Simulation summary

Task: estimate the TASK result for a Te dopant on a Cl site (7-fold site) in monoclinic LiCs2Cl3 (P2_1/m) (on 1 of 12 sublattice sites).
Answer: M_tot per cell 1 μB and maximum site-projected spin moment 0.390 μB

Q: What does PBEsol give for a neutral Na monovacancy in rock salt sodium fluoride (Fm-3m) (32 atoms/cell) (remark: doubtful)?
A: The M_tot per cell is 1 μB.

Q: What does RPBE give for a Mn dopant on a Si site in hexagonal ordered Si0.5Ge0.5 (P-6m2) (on 1 of 18 sublattice sites)?
A: The M_tot per cell is 3 μB and the maximum site-projected spin moment is 3.240 μB.

Task: estimate the PBE+D3(BJ) result for neutral S on the Cd site in alpha-cadmium sulfate (24 atoms/cell).
Answer: M_tot per cell 2 μB and maximum site-projected spin moment 0.965 μB

Task: estimate the PBE result for a Cd dopant on an In site in trigonal ordered In0.5Al0.5N (P3m1) (+1.5% biaxial strain in the (0001) plane (indexed on the ordered cell), 1 in 9) (remark: doubtful: the moment doesn't fit the electron count, so bands are partly filled on this k-mesh).
Answer: M_tot per cell 0.798 μB and maximum site-projected spin moment 0.118 μB

Q: What does PBEsol give for a neutral Ge monovacancy in beta-germanium nitride (28 atoms/cell)?
A: The M_tot per cell is 4 μB and the maximum site-projected spin moment is 0.733 μB.

Q: What does PBEsol+D3(BJ) give for a neutral native Br interstitial in tetragonal Sr2H2ClBr (P4mm) (24 atoms/cell)?
A: The M_tot per cell is 1 μB and the maximum site-projected spin moment is 0.209 μB.

Task: estimate the WC result for a neutral Cl monovacancy in a sheet of CdCl2 (cadmium chloride) (36 atoms/cell) (remark: doubtful: a missing or small moment may come from starting with too little spin, or none).
Answer: M_tot per cell 0.000 μB and maximum site-projected spin moment 0.000 μB

Task: estimate the r2SCAN+rVV10 result for neutral H at an interstitial site in K2NiF4-type potassium tetrafluoromanganate(II) (28 atoms/cell).
Answer: M_tot per cell 1 μB and maximum site-projected spin moment 4.160 μB

Task: estimate the PBE result for a neutral Si monovacancy (site 6 of 12) in trigonal ordered Ge0.25Si0.75 (P3m1) (48 atoms/cell) (remark: doubtful).
Answer: M_tot per cell 0.032 μB

Q: What does PBE give for a Cl dopant on a S site (next to 3 Cd and 1 Mn) in trigonal MnCd2S3 (P3m1) (on 1 of 12 sublattice sites) (remark: not the ground state; doubtful: the moment doesn't fit the electron count, so bands are partly filled on this k-mesh)?
A: The M_tot per cell is 19.13 μB and the maximum site-projected spin moment is 4.109 μB.

Task: estimate the r2SCAN+D3(BJ) result for a Se dopant on a Cl site (site 2 of 4) in triclinic SbI3Cl8 (P-1) (on 1 of 24 sublattice sites).
Answer: M_tot per cell 1 μB and maximum site-projected spin moment 0.417 μB